We ran PBE on K6AsI3 (P-3m1, no. 164) and found that its magnetic moment is 0.0 μB/atom. We ran r2SCAN+rVV10 on natalyite (NaVSi2O6) and found that its magnetic moment is 0.0 μB/atom. When SnW3O9 (Cmcm, no. 63) is calculated with r²SCAN, the magnetic moment is 0.0 μB/atom. When RbMnCoH5 (Imma) is calculated with r²SCAN, the magnetic moment is 0.0 μB/atom. When Tb2O2Te (terbium oxytelluride) (I4/mmm, no. 139) is calculated with r2SCAN+rVV10 (remark: 4f moments left out), the magnetic moment is 0.0 μB/atom. We ran r²SCAN on tavorite-type basic ferric sulfate and found that its magnetic moment is 0.0 μB/atom. When CuMnO3 (P-1, no. 2) is calculated with r2SCAN+rVV10, the magnetic moment is 0.4 μB/atom. We ran PBE on Si3H2 (Pmna, no. 53) and found that its magnetic moment is 0.0 μB/atom. We ran r²SCAN on HfVF6 (Fm-3m, no. 225) and found that its magnetic moment is 0.0 μB/atom. We ran r²SCAN on Mg3OsH6 (Cc, no. 9) and found that its magnetic moment is 0.0 μB/atom. When cubic LaCoO3 (Pm-3m) is calculated with PBE, the magnetic moment is 0.3 μB/atom. When LaCoO3 (phase not stated) is measured, the saturation moment per atom is 0.14 μB (film, 10 K, epitaxially strained on LSAT(111)). We ran r²SCAN on CsTaTe3 (C2221) and found that its magnetic moment is 0.0 μB/atom. We ran r²SCAN on Mg2HgF6 (P-31m, no. 162) and found that its magnetic moment is 0.0 μB/atom. When ZnMnFe2O6 (R3, no. 146) is calculated with PBE, the magnetic moment is 0.0 μB/atom. We ran r²SCAN on Pd4BiSb12 (P2_1, no. 4) and found that its magnetic moment is 0.0 μB/atom. When SnS (tin monosulfide) (Pm-3m, no. 221) is calculated with PBE, the magnetic moment is 0.0 μB/atom.